First-principles data

The band of the bend of CH bonded to two C and Pt (mixed with the rock of CH3 bonded to Pt; the 5th highest in wavenumber of 5 such; 3 modes per cell) at the reacting site after the step Pt(MeCp)Me3 → C9H15Pt* + H* (Pt(MeCp)Me3 dissociates at a C-H bond of the ring's methyl) on O/Ru(0001) at θ = 1/4 ML, hcp hollow sites, (2×2) (simulation cell of 1.0 nm²) was studied in rev-vdW-DF2 (remark: not checked against measurements; the product may have lower forms), where its IR band intensity per simulation cell (electric field along the surface normal) equals 13 km/mol. SiCl3I* → SiCl2I* + Cl* on the Mo/Si-terminated (110) surface of tetragonal MoSi2 was studied in harmonic transition-state theory on optB88-vdW//rev-vdW-DF2 (remark: the same calculation in rev-vdW-DF2 missed its lab check on barriers; the barrier may be too low, as DFT didn't follow the whole path), where its log10(k1/s⁻¹), forward step, T = 200 °C equals 9.1, its log10(k1/s⁻¹), forward step, T = 300 °C equals 9.7, its log10(k1/s⁻¹), forward step, T = 400 °C equals 10.1, its log10 of the reverse rate constant in s⁻¹ at 300 °C, per site at unit coverages equals 4.1 and its base-10 logarithm of the reactive sticking coefficient at 300 °C equals 0.0. Ti(NMe2)4 adsorbed on Si0.5Ge0.5(100), with OH on each dimer's Si and H on its Ge, on alternate sides of the row (molecular adsorbate, areal density 0.82 nm⁻²) was studied in rev-vdW-DF2//r²SCAN+rVV10 (remark: not checked against measurements; one random arrangement of the alloy), where its energy of adsorption, negative when adsorption is favorable equals -0.91 eV. Within r²SCAN-D4//ωB97X-D3(BJ), the gas-phase dissociative electron attachment e⁻ + PMe2(tBu) → PMe2 + tBu⁻ (remark: not checked against measurements) is found to have a 0 K thermochemical threshold energy of 2.64 eV.